Simulation summary

Compound & Functional & Interface dipole [eV] \\
\hline
Pm-3m PdCu3(100) on Fd-3m ZnGa2O4(100) & r²SCAN+rVV10 & -0.62 \\
F-43m BAs(111)B on R-3m NaErS2(0001) & r²SCAN+rVV10 & 2.28 \\